compound	space group	case	functional	remark	result
Bi2 O1 Se2	#36	-	GGA-PBEsol	-	bulk modulus 46 GPa
Ga3 N4 Y1	#25	lattice parameters set to InGa3N4 values	BEEF-vdW	without LO-TO splitting	highest zone-center phonon frequency 677 cm⁻¹